Calculated properties

* W in No. 229, niobium atoms randomly occupying tungsten lattice sites, 25.0 defects per 100 lattice sites: DFT (PBEsol) rms displacement u_rms of atoms from their lattice sites 0.03 angstrom, largest principal lattice strain in any cell vs. the perfect crystal at the same volume (±2 points) 0.2 %
* RuAl in Pm-3m, randomly placed Nb atoms on Al sites, 6.1 per 100 lattice sites, or 12% of the Al sites: DFT (PBEsol) rms displacement u_rms of atoms from their lattice sites 0.04 angstrom, largest principal lattice strain in any cell vs. the perfect crystal at the same volume (±2 points) 0.2 %